DFT results

rhombohedral Cr$_7$Ge (R$\bar{3}$m, no. 166), close pair | MACE-MPA-0 (machine-learned potential) | pair interaction energy E$_{int}$ (negative values indicate attraction) 0.305 eV
triclinic Ag$_3$Cu$_3$P$_2$S$_8$ (P1, no. 1), Zn$_\text{Cu}$ (site 2 of 3), 1 in 6 | r2SCAN+rVV10 | net spin magnetisation per cell 1 μB | largest single-site spin moment (m$_{max}$) 0.218 μB
tetragonal CoGaMn (I4mm, no. 107) | r2SCAN | calculated band-gap energy 0.0 eV
tetragonal N$_2$ScY (I4$_1$/amd, no. 141), (001) surface, 9.3 Å film | rev-vdW-DF2 | IP 3.5 eV
Mg2Cd3S4Te (R3m), neutral Cd-on-Mg antisite (next to 1 S and 3 Te), 40-atom cell, from the pure elements | r2SCAN+D3(BJ)-ATM | ΔE$_f$ 1.3 eV
tetragonal AgBaGaMg$_2$ (I4mm, no. 107) | PBEsol | density of states within about 0.4 eV of the Fermi energy 0.679 states/eV per atom
LaRhPdP2 (P4/nmm), (100) surface, 8.4 Å film | HSE06 | work function 4.1 eV
L12 InPt$_3$ (Pm$\bar{3}$m, no. 221), (111) surface, 11.5 Å film | r2SCAN | surface energy γ 1.4 J m-2
Ag2AsSe3 (Imm2), (010) surface, 6.0 Å film | SG4 (remark: doubtful) | work function 5.1 eV
tetragonal BaCu$_2$GaSe$_4$ (I$\bar{4}$2m, no. 121), Ga$_\text{Cu}^{×}$, 32-atom cell, from the pure elements | r2SCAN | ΔE$_f$ -1.0 eV
Zn5S2SeTe2 (I-4m2), (100) surface, 4.0 Å film | HISS | electron affinity 2.9 eV
trigonal MgPbS$_3$Sn (P3m1, no. 156), (11$\bar{2}$0) surface, 7.9 Å film | LDA (remark: doubtful: it includes the strain energy of another functional's geometry) | surface energy γ 0.5 J m-2
monoclinic CrMnO$_8$Ti$_2$ (Cm, no. 8) | PBEsol | ΔE$_{mix}$ vs. Cm Cr$_3$MnO$_8$ and Cm Ti$_3$MnO$_8$ 14.29 meV atom⁻¹ | ν$_{VRH}$ 0.345 | isotropic aggregate V$_P$ 8.314 km s⁻¹ | v$_t$ (polycrystal) 4.040 km s⁻¹ | Debye temperature Θ$_D$ from the average sound velocity 603.3 K
orthorhombic AsIn$_2$Sb (Pmc2$_1$, no. 26) | N12 | formation energy from the elements -0.1 eV per atom
Hf3Nb3TiC7 (Cm), neutral Nb-on-Hf antisite (site 3 of 3), 42-atom cell | r2SCAN | average displacement of first-nearest-neighbor atoms away from the defect site -0.026 Å | maximum host-atom displacement Δr$_{max}$ 0.032 Å
tetragonal Li$_2$O$_4$Se (P4$_1$22, no. 91) | LDA | effective mass of electrons 0.78 m_e